Computed values

1. cubic perovskite strontium ferrate(IV) (No. 221), copper at the iron position (Cu_Fe), 1 in 8: LDA density of states within about 0.4 eV of the Fermi level 0.284 states/eV per atom, net spin moment of the cell 23.87 μB, largest spin moment on one atom 2.658 μB
2. Lu5Ga3O (No. 69): r²SCAN density of states within about 0.4 eV of the Fermi level 0.370 states/eV per atom
3. Ag5Pb2O6 (No. 162), neutral silver monovacancy (V_Ag) (6-fold site), 26-atom cell: LDA density of states within about 0.4 eV of the Fermi level 0.086 states/eV per atom
4. Ta9Nb2 (No. 12): HSE12 density of states within about 0.4 eV of the Fermi level 1.001 states/eV per atom
5. ditungsten trinitride (No. 194): MS-PBEl density of states within about 0.4 eV of the Fermi level 0.368 states/eV per atom
6. Sr3Au4Al2 (No. 12): BEEF-vdW density of states within about 0.4 eV of the Fermi level 0.550 states/eV per atom
7. YRh6Si4 (No. 187): optB86b-vdW density of states within about 0.4 eV of the Fermi level 0.377 states/eV per atom
8. Ru4GeSi3 (P4/mmm), Ga substituting for Ge, 1 in 4: HISS density of states within about 0.4 eV of the Fermi level 0.113 states/eV per atom
9. HfZrTa2Te8 (No. 164), sulfur at the tellurium position (S_Te) (site 1 of 4), 1 in 24: HSE06+D3(BJ) density of states within about 0.4 eV of the Fermi level 0.397 states/eV per atom
10. TaV2Si6 (No. 21): BEEF-vdW density of states within about 0.4 eV of the Fermi level 0.407 states/eV per atom
11. WMoRhAl5 (No. 123), cadmium at the aluminum position (Cd_Al) (next to 6 Al, 2 Mo, 2 Rh and 2 W), 1 in 20: WC density of states within about 0.4 eV of the Fermi level 0.686 states/eV per atom
12. SrCuBi (No. 129): PBEsol density of states within about 0.4 eV of the Fermi level 0.179 states/eV per atom